| crystal | system | theory | remark | core-level Zn 2p3/2 binding energy (from the vacuum level of the adsorbate-free surface, calibrated to one measured line) [eV] |
|---|---|---|---|---|
| Si₀.₅Ge₀.₅(100)-(2×1):H with one H per dimer atom | Zn atom (in CH3Zn; bonded to C, and to Ge of the surface) of reacted ZnMe2 (split into CH3Zn (on Ge) and CH3 (on Si)), surface concentration Γ = 0.82 nm⁻² | HSE06 ΔSCF on r²SCAN+rVV10 geometries | its lab check passed, but had no case like this; one random arrangement of the alloy; its calibration, in a metal, may not carry over; other products may be lower | 1027.33 |